{"compound": "pristine Al(111)", "system": "ordered monolayer of the thiol C10H5F17S (R-SH → RS* + ½ H2, R = 1H,1H,2H,2H-perfluorodecyl), coverage 2.42 molecules nm⁻², 1 per surface cell", "method": "BEEF-vdW on rev-vdW-DF2 geometries", "remark": "not checked against measurements", "WF of the uncoated surface [eV]": 4.27}
{"compound": "bare RuO2(110)", "system": "ordered monolayer of the amine C6H7N (R-NH2 → RNH2*, R = phenyl), 3.4 molecules per nm², 2 per cell", "method": "r2SCAN+rVV10 on rev-vdW-DF2 geometries", "remark": "not checked against measurements; r2SCAN+rVV10's magnetism here may be an artefact", "WF of the uncoated surface [eV]": 5.62}
{"compound": "pristine Ag(111)", "system": "ordered monolayer of the carboxylic acid C11H5F17O2 (R-COOH → RCOO* + ½ H2, R = 1H,1H,2H,2H-perfluorodecyl), coverage 2.78 molecules nm⁻², 1 per surface cell", "method": "optB88-vdW on rev-vdW-DF2 geometries", "remark": "not checked against measurements; noisy by about 0.05 eV", "WF of the uncoated surface [eV]": 4.79}
{"compound": "pristine W(110)", "system": "ordered monolayer of the carboxylic acid C13H23F3O2 (R-COOH → RCOO* + ½ H2, R = 12,12,12-trifluorododecyl), coverage 3.54 molecules nm⁻², 1 per surface cell", "method": "optB88-vdW on rev-vdW-DF2 geometries", "remark": "not checked against measurements; noisy by about 0.05 eV", "WF of the uncoated surface [eV]": 5.06}
{"compound": "bare Co(0001)", "system": "ordered monolayer of the phosphonic acid C18H39O3P (R-PO(OH)2 → RPO3* + H2, R = octadecyl), 3.81 molecules per nm², 1 per cell", "method": "optB88-vdW on rev-vdW-DF2 geometries", "remark": "not checked against measurements; noisy by about 0.05 eV", "WF of the uncoated surface [eV]": 5.23}
{"compound": "bare β-Mo2N(001)", "system": "ordered monolayer of the amine C8H19N (R-NH2 → RNH2*, R = octyl), 5.54 molecules per nm², 1 per cell", "method": "r2SCAN+rVV10 on rev-vdW-DF2 geometries", "remark": "not checked against measurements; r2SCAN+rVV10's magnetism here may be an artefact", "WF of the uncoated surface [eV]": 3.81}
{"compound": "pristine Ir(111)", "system": "ordered monolayer of the phosphonic acid C2H7O3P (R-PO(OH)2 → RPO3H* + ½ H2, R = ethyl), coverage 4.49 molecules nm⁻², 2 per surface cell", "method": "r2SCAN+rVV10 on rev-vdW-DF2 geometries", "remark": "not checked against measurements", "WF of the uncoated surface [eV]": 5.64}
{"compound": "bare CoSi2(111), ending in a Si-Co-Si trilayer", "system": "ordered monolayer of the phosphonic acid C6H7O3P (R-PO(OH)2 → RPO3H* + ½ H2, R = phenyl), coverage 4.1 molecules nm⁻², 2 per surface cell", "method": "BEEF-vdW on rev-vdW-DF2 geometries", "remark": "not checked against measurements", "WF of the uncoated surface [eV]": 5.37}